DFT results

Calculations on interstitial H in amorphous InGaZnO4 (cooled at 270 K/ps) (charge 0, with H bonded to Zn at 1.79 Å, In at 2.06 Å, and 2.43 Å from the nearest O) with DFT (r2SCAN) (remark: a learned potential made the glass) yield a Bader charge on H of -0.21 e.